First-principles data

At the PBEsol level, the Ca-Co-Zn compound Ca2Co3Zn (R-3m, rhombohedral) (on the lattice of Ca2Rh3Zn) shows a calculated band gap of 0.00 eV.
According to r2SCANh, Br2 Ca2 F1 H1 (P-4m2, tetragonal) has a mean atomic volume of 20.4 Å^3/atom.